| crystal | space group | method | result |
|---|---|---|---|
| Ta4WMo | P4/mmm | DFT-r2SCAN | interband ε2 (0.5 eV) 56; interband ε2 (0.75 eV) 27; interband ε2 (1 eV) 26; interband ε2 (1.25 eV) 29; interband ε2 (1.5 eV) 20; interband ε2 (2 eV) 20 |
| monoclinic Sr₅Ba₂B₄S₁₃ | C2/c | DFT-r2SCAN | elastic constant (C11) 68.7 GPa; elastic constant (C12) 24.3 GPa; elastic constant (C13) 22.0 GPa; elastic constant (C22) 64.0 GPa; elastic constant (C23) 24.1 GPa; elastic constant (C33) 70.1 GPa |
| monoclinic Sn₂HgBr₄ | Cc | r2SCAN+rVV10 | computed least direct gap 1.70 eV; computed band gap with spin-orbit coupling 1.63 eV |
| orthorhombic Sn₇Pd₂Sr₃ | Cmmm | DFT-r2SCAN | bulk modulus 56 GPa |
| Heusler Co2FeGe | Fm-3m | DFT-r2SCAN | electrons per atom (filled shells, Co 3d) 7.9; band centre from the Fermi level (filled shells, Co 3d) -2.76 eV; electrons per atom (filled shells, Fe 3d) 6.6; band centre from the Fermi level (filled shells, Fe 3d) -3.87 eV; electrons per atom (filled shells, Ge 4s) 1.4; band centre from the Fermi level (filled shells, Ge 4s) -10.49 eV |
| hexagonal NiCaAs | P6̄m2 | DFT-r2SCAN | interband ε2 (0.5 eV) 0.59; interband ε2 (0.75 eV) 32; interband ε2 (1 eV) 13; interband ε2 (1.25 eV) 8.9; interband ε2 (1.5 eV) 7.8; interband ε2 (2 eV) 6.5 |
| orthorhombic AuPt₂Sr₂ | Immm | DFT-r2SCAN | computed band gap with spin-orbit coupling 0.00 eV |
| tetragonal Be₂CuPd₃ | P4/mmm | DFT-r2SCAN | unscreened plasma energy of free electrons 6.37 eV; least unscreened plasma energy over polarisations 6.27 eV; lowest plasmon 14.45 eV; plasmonic quality −ε1/ε2 at 633 nm 0.52; sunlight absorbed by an opaque piece 35 %; daylight through a 10 nm film 28 % |
| cubic AlAuSr | P2₁3 | DFT-r2SCAN | reflectance (450 nm) 56 %; reflectance (550 nm) 58 %; reflectance (633 nm) 59 %; reflectance (650 nm) 59 % |
| tetragonal Bi₂AcO₄At | P4/mmm | DFT-r2SCAN | hole mass (in the ab plane) 0.40 m_e |
| monoclinic HgAsBr | P2₁/m | DFT-HSE06 | computed least direct gap 1.99 eV; computed band gap with spin-orbit coupling 1.79 eV; computed least direct gap with spin-orbit coupling 1.98 eV |
| tetragonal Ga₂ZnCu₄Ti | P4/mmm | DFT-r2SCAN | states at the Fermi level per eV per atom of its element (Ti 3d) 1.30; states at the Fermi level per eV per atom of its element (Cu 3d) 0.092; states at the Fermi level per eV per atom of its element (Zn 3d) 0.007; states at the Fermi level per eV per atom of its element (Ga 4s) 0.028; states at the Fermi level per eV per atom of its element (Ga 4p) 0.21 |
| monoclinic CrP₃O₉ | C2/c | DFT-HSE06 | computed band gap 5.39 eV |
| monoclinic IrMnCa₂O₆ | P2₁/m | r2SCAN+U | site moments (Mn) 3.36 μB; site moments (Ir) -0.75 μB |
| FeSeS | P2/m | DFT-r2SCAN | computed band gap 0.81 eV |
| boralsilite (Al₁₆Si₂B₆O₃₇) | - | DFT-r2SCAN | mean Bader charge (Al) 2.59 e; mean Bader charge (Si) 3.35 e; mean Bader charge (B) 2.44 e; mean Bader charge (O) -1.70 e |